{"formula": "ScGaO₃", "sg": "P6₃/mmc, No. 194", "xc": "HSE", "calculated VBM–CBM gap [eV]": 4.71}
{"formula": "SrCaPd₂N₂", "sg": "Pmmm, No. 47", "xc": "r2SCAN+rVV10", "calculated VBM–CBM gap [eV]": 0.00}
{"formula": "Ba₂NdAlO₅", "sg": "P2₁, No. 4", "xc": "HSE", "remark": "4f levels left out", "calculated VBM–CBM gap [eV]": 5.31}
{"formula": "ScNiP", "sg": "Pnma, No. 62", "xc": "HSE", "calculated VBM–CBM gap [eV]": 0.00}
{"formula": "YAgHg", "sg": "Pmmm", "xc": "r2SCAN+rVV10", "calculated VBM–CBM gap [eV]": 0.00}
{"formula": "Rb₄K₆Tl₅Cl₁₅", "sg": "P4/mmm, No. 123", "xc": "r2SCAN+rVV10", "calculated VBM–CBM gap [eV]": 4.13}
{"formula": "BaLaAlO₄", "sg": "I4mm, No. 107", "xc": "HSE", "calculated VBM–CBM gap [eV]": 4.19}
{"formula": "CdSn₄Te₅", "sg": "P3m1, No. 156", "xc": "HSE06 with spin-orbit coupling", "calculated VBM–CBM gap [eV]": 0.42}
{"formula": "KAsP₂S₆", "sg": "P2₁, No. 4", "xc": "HSE", "calculated VBM–CBM gap [eV]": 2.91}
{"formula": "KAlW₂O₈ (potassium aluminum tungstate)", "sg": "P3̄m1, No. 164", "xc": "HSE", "calculated VBM–CBM gap [eV]": 6.30}
{"formula": "Ca₂ScSbO₆", "sg": "R3, No. 146", "xc": "HSE", "calculated VBM–CBM gap [eV]": 5.97}
{"formula": "CsLi2PS4", "sg": "I-42m", "xc": "GW (G0W0@r2SCAN)", "calculated VBM–CBM gap [eV]": 4.55}
{"formula": "cubic perovskite CsHgF₃", "xc": "r2SCAN+rVV10", "calculated VBM–CBM gap [eV]": 1.19}
{"formula": "Cs₂Ti₃O₇", "sg": "P4̄2₁m, No. 113", "xc": "HSE", "calculated VBM–CBM gap [eV]": 5.57}
{"formula": "NaLi₄", "sg": "I4/m, No. 87", "xc": "GGA-PBE", "calculated VBM–CBM gap [eV]": 0.00}
{"formula": "CsTlO₂", "sg": "R3̄m, No. 166", "xc": "HSE", "calculated VBM–CBM gap [eV]": 2.09}
{"formula": "LuSBr", "sg": "Pmmn", "xc": "HSE", "calculated VBM–CBM gap [eV]": 3.84}
{"formula": "P₂S", "sg": "P3₁21, No. 152", "xc": "optB86b-vdW", "calculated VBM–CBM gap [eV]": 0.85}
{"formula": "BiSF", "sg": "Pnma", "xc": "HSE", "calculated VBM–CBM gap [eV]": 2.68}
{"formula": "PdAg₂Au", "sg": "P4/mmm, No. 123", "xc": "r²SCAN", "calculated VBM–CBM gap [eV]": 0.00}
{"formula": "RbNa3TiS4", "sg": "R3m", "xc": "DD-RSH-CAM with spin-orbit coupling", "calculated VBM–CBM gap [eV]": 5.78}
{"formula": "Na5MgSnSb", "sg": "Pmmn", "xc": "G0W0 with spin-orbit coupling", "calculated VBM–CBM gap [eV]": 0.80}
{"formula": "HfPb2", "sg": "P6222", "xc": "r²SCAN", "calculated VBM–CBM gap [eV]": 0.00}
{"formula": "Na3LiWO5", "sg": "P-1", "xc": "DD-r2SCANH with spin-orbit coupling", "calculated VBM–CBM gap [eV]": 6.55}